Computed values

Q: What does r2SCAN+rVV10 give for a free-standing ZrO₂ slab (parent phase: monoclinic P21/c, orientation: (110), cation layers: 8) (lattice relaxed parallel to the surface, original as-cut areas, both faces bare) (remark: not checked against measurements)?
A: The lower principal in-plane strain from the bulk's lattice (positive if tensile) is -1.55 %, the higher principal in-plane strain from the bulk's lattice (positive if tensile) is 1.85 % and the energy gained by relaxing the in-plane lattice is 12.5 meV per cation.

Q: What does r2SCAN+rVV10 give for a vacuum-separated HfO₂ (101) slab containing 8 cation planes and constructed from the non-centrosymmetric orthorhombic structure (space group Pca2_1) (polar axis [001], clean surfaces, cell relaxed in plane, unrelaxed areas, surfaces named by the polarization before relaxation) (remark: not checked against measurements; the film left that phase as it relaxed, and what it became depends on the search)?
A: The lower principal in-plane strain from the bulk's lattice (positive if tensile) is -9.99 %, the higher principal in-plane strain from the bulk's lattice (positive if tensile) is 4.78 % and the energy gained by relaxing the in-plane lattice is 239.4 meV per cation.